DFT results

## rhombohedral ordered LaP0.5Sb0.5 (space group R-3m)
r2SCAN results
a-axis length: 4.447 angstrom
lattice parameter c: 22.02 angstrom
mass density: 5.686 g cm⁻³
mean nearest-neighbour distance: 3.116 angstrom
mean P–neighbor distance (6 nearest neighbors): 3.073 angstrom

## tetragonal Hf1 Ru2 Y1 (space group P4/mmm)
r2SCAN results
a-axis length: 3.288 angstrom
lattice parameter c: 6.702 angstrom
mass density: 10.76 g cm⁻³
mean nearest-neighbour distance: 2.828 angstrom
mean Ru–neighbor distance (13 nearest neighbors): 3.013 angstrom

## cubic ordered BaZr0.5Ti0.5O3 (space group Fm-3m), +1.5% uniaxial strain along [111]
r2SCAN results
a-axis length: 8.212 angstrom
mass density: 6.114 g cm⁻³
mean nearest-neighbour distance: 2.184 angstrom
shortest Zr–neighbor distance in the first coordination shell: 2.113 angstrom
distance from Zr to its farthest first-shell neighbor: 2.113 angstrom
avg. transverse strain ε_T: -0.356 %

## rock-salt InN (space group Fm-3m)
HSE06 results
a-axis length: 4.639 angstrom
mass density: 8.574 g cm⁻³
mean nearest-neighbour distance: 2.319 angstrom
shortest N–neighbor distance in the first coordination shell: 2.319 angstrom
distance from N to its farthest first-shell neighbor: 2.319 angstrom
measured: InN (P63mc): density 6.81 g/cm³ (298 K)

## monoclinic Cr1 Na1 S4 Ti1 (space group Cm)
HSE06 results
a-axis length: 13.91 angstrom
length of lattice vector b: 3.492 angstrom
lattice parameter c: 5.934 angstrom
mass density: 2.912 g cm⁻³
mean nearest-neighbour distance: 2.451 angstrom
β (conventional cell): 96.44 deg

## tetragonal Cd1 Na2 S4 Sn1 (space group I-4)
r2SCAN results
a-axis length: 6.446 angstrom
lattice parameter c: 10.29 angstrom
mass density: 3.149 g cm⁻³
mean nearest-neighbour distance: 2.514 angstrom
shortest Na–neighbor distance in the first coordination shell: 2.729 angstrom
distance from Na to its farthest first-shell neighbor: 2.829 angstrom

## monoclinic discandium trisulfide (space group C2/c)
r2SCAN results
a-axis length: 6.485 angstrom
length of lattice vector b: 10.96 angstrom
lattice parameter c: 6.361 angstrom
mass density: 2.907 g cm⁻³
mean nearest-neighbour distance: 2.541 angstrom
β (conventional cell): 109.9 deg
measured: Sc2S3 (orthorhombic, Fddd): density 2.91 g/cm³ (298 K)

## Te2As2S (space group R-3m)
rev-vdW-DF2 results
a-axis length: 3.925 angstrom
lattice parameter c: 28.75 angstrom
mass density: 5.677 g cm⁻³
mean nearest-neighbour distance: 2.772 angstrom
shortest As–neighbor distance in the first coordination shell: 2.750 angstrom
distance from As to its farthest first-shell neighbor: 2.806 angstrom

## Cd4HgTe5 (space group R3m)
r2SCAN results
a-axis length: 4.642 angstrom
lattice parameter c: 56.77 angstrom
mass density: 6.059 g cm⁻³
mean nearest-neighbour distance: 2.840 angstrom

## trigonal ordered Ga0.5Al0.5Te0.125Se0.875 (space group P3m1), +2% uniaxial strain along [11-20]
r²SCAN+D3(BJ) results
a-axis length: 3.795 angstrom
lattice parameter c: 32.55 angstrom
mass density: 4.313 g cm⁻³
mean nearest-neighbour distance: 2.463 angstrom
shortest Ga–neighbor distance in the first coordination shell: 2.421 angstrom
distance from Ga to its farthest first-shell neighbor: 2.596 angstrom

## trigonal Li1 Se2 Zr1 (space group P-3m1), +0.75% uniaxial strain along [0001]
r2SCAN results
a-axis length: 3.739 angstrom
lattice parameter c: 6.717 angstrom
mass density: 5.230 g cm⁻³
mean nearest-neighbour distance: 2.734 angstrom
shortest Li–neighbor distance in the first coordination shell: 2.737 angstrom
distance from Li to its farthest first-shell neighbor: 2.737 angstrom

## trigonal Br6 Pb1 Rb1 Tl1 (space group P312)
r2SCAN results
a-axis length: 7.578 angstrom
lattice parameter c: 7.324 angstrom
mass density: 4.451 g cm⁻³
mean nearest-neighbour distance: 2.884 angstrom

## tetragonal Ag2 Ba1 Se4 Si1 (space group I-42m), +1.5% biaxial strain in the (001) plane
HSE06 results
a-axis length: 7.205 angstrom
lattice parameter c: 8.252 angstrom
mass density: 5.404 g cm⁻³
mean nearest-neighbour distance: 2.539 angstrom
shortest Ba–neighbor distance in the first coordination shell: 3.415 angstrom
distance from Ba to its farthest first-shell neighbor: 3.453 angstrom
measured: unstrained Ag2 Ba1 Se4 Si1 (tetragonal, I-42m): a = 7.066, c = 8.233 Å, density 5.631 g/cm³ (calculated from X-ray cell)

## Zn5Se4Te (space group R3m)
HSE06 results
a-axis length: 4.096 angstrom
lattice parameter c: 50.16 angstrom
mass density: 5.266 g cm⁻³
mean nearest-neighbour distance: 2.482 angstrom

## NiAs-type AlAs (space group P63/mmc), -2.4% biaxial strain in the (0001) plane
r2SCAN results
a-axis length: 3.671 angstrom
lattice parameter c: 6.012 angstrom
mass density: 4.824 g cm⁻³
mean nearest-neighbour distance: 2.598 angstrom
shortest Al–neighbor distance in the first coordination shell: 2.598 angstrom
distance from Al to its farthest first-shell neighbor: 2.598 angstrom
measured: unstrained AlAs (zincblende, F-43m): density 3.74 g/cm³ (300 K)

## GeSi6C (space group P3m1), +1.5% biaxial strain in the (0001) plane
r2SCAN results
a-axis length: 3.729 angstrom
lattice parameter c: 12.25 angstrom
mass density: 2.850 g cm⁻³
mean nearest-neighbour distance: 2.233 angstrom
shortest Si–neighbor distance in the first coordination shell: 2.220 angstrom
distance from Si to its farthest first-shell neighbor: 2.364 angstrom